BiGaIr2S6 [P21/m], N on S's site, site 2e at 0.05 0.25 0.8
functional: DD-RSH-CAM
acceptor ionization energy (−1/0): 0.29 eV
(−1/0) charge transition level below the CBM: 1.47 eV

γ-Ca<sub>2</sub>SiO<sub>4</sub>, V<sub>Ca</sub> defect, Wyckoff 4a (0, 0, 0), at the chemical potential limit that most favors the defect
functional: r2SCAN with HSE06 band edges
remark: further charges may be stable
formation energy at the VBM for charge state -1: 4.91 eV
formation energy at the VBM for charge state -2: 7.31 eV

In<sub>2</sub>PtSr (001) [Cmcm], top layer In, then SrPt
functional: r2SCAN
surface energy σ: 1.0 J m⁻²

MgBeSn2As4 [I-4], self-trapped hole
functional: r2SCAN+rVV10
remark: no self-trapped carrier was found
stabilisation energy of the self-trapped state: 0.00 eV

spinel MgSc2Se4 [Fd-3m], Co on Mg's site
functional: r2SCAN with HSE06 band edges
no. of unpaired electrons for defect charge 0: 3
no. of unpaired electrons for defect charge -1: 2

SrZr<sub>4</sub>As<sub>6</sub>O<sub>24</sub> (01-12) [R-3], top layer As, then O, from the bulk band edges
functional: HSE06
IP: 8.5 eV

AlGaCu<sub>2</sub>Te<sub>4</sub> (001) [I-4], top layer Cu (out of CuGa), then 2 Te, from the bulk band edges
functional: r2SCAN+rVV10
IP: 5.7 eV

Bi<sub>2</sub>NdO<sub>4</sub>Br [P4/mmm], Zr<sub>Nd</sub> defect, Δμ at the growth limit of lowest defect ΔH<sub>f</sub>
functional: r2SCAN with HSE06 band edges
remark: further charges may be stable
formation energy at the VBM for charge state +1: -1.67 eV
formation energy at the VBM for charge state 0: 0.47 eV